amorphous InGaZnO4 quenched at 3 K/ps, O atom (bonded to 1 In, 1 Ga and 1 Zn; 3.16 Å from the defect) at an O vacancy (charge +2; the missing O was bonded to 2 Ga and 2 Zn; nearest metals Ga at 2.1 Å, Zn at 2.2 Å, Zn at 2.3 Å, Ga at 2.3 Å and In at 3.4 Å) by LAK on r2SCAN geometries (remark: such values missed their lab check; a learned potential made the glass) -> quadrupole coupling C_Q of ¹⁷O 4.60 MHz
non-crystalline In–Ga–Zn oxide with [In]:[Ga]:[Zn] = 2:1:1, O atom (bonded to 2 In and 1 Ga at 1.84 to 2.13 Å), defect-free, quenched sample 5 by HSE06 on r2SCAN geometries (remark: such values missed their lab check; a learned potential made the glass) -> quadrupole coupling C_Q of ¹⁷O 4.68 MHz